Computed values

crystal & symmetry & case & functional & cleavage energy [J/m^2] \\
\hline
AuAsTe & #29 & two-dimensional crystal, 1-layer slab & r2SCAN+D3(BJ) & 0.45 \\